| Formula | Space group | Functional | Result |
|---|---|---|---|
| Ba3HfTa4O15 | Pc | r2SCAN | electron mass (along a) 0.44 m_e; electron mass (along b) 5.4 m_e; electron mass (along c) 6.6 m_e |
| Ba2TaO3N | Cmcm | r2SCAN | electron mass (along c) 0.18 m_e; electron mass (along b) 0.29 m_e |
| K$_{2}$SiSeS$_{2}$ | C2/m, #12 | r2SCAN+rVV10 | electron mass (along b) 0.64 m_e; electron mass (at 22° from the normal to the ab plane) 0.65 m_e; electron mass (along [10−1]) 2.5 m_e |
| LaNiB$_{3}$O$_{7}$ | Cmme, #67 | r2SCAN+U | electron mass (along c) 4.0 m_e; electron mass (along a) 9.8 m_e; electron mass (along b) 18 m_e |
| Rb$_{2}$NaInBr$_{6}$ | I4/m, #87 | r2SCAN+rVV10 | electron mass (in the ab plane) 0.53 m_e; electron mass (along c) 0.43 m_e |
| kesterite Ag$_{2}$ZnSnTe$_{4}$ | - | r2SCAN+rVV10 | electron mass (in the ab plane) 0.091 m_e; electron mass (along c) 0.081 m_e |
| HoBe$_{3}$As$_{3}$ | R$\bar{3}$, #148 | r2SCAN | electron mass (in the ab plane) 0.34 m_e; electron mass (along c) 0.97 m_e |
| FrK$_{4}$Br$_{5}$ | Immm, #71 | r2SCAN+rVV10 | electron mass (along a) 0.37 m_e; electron mass (along b) 0.38 m_e; electron mass (along c) 0.41 m_e |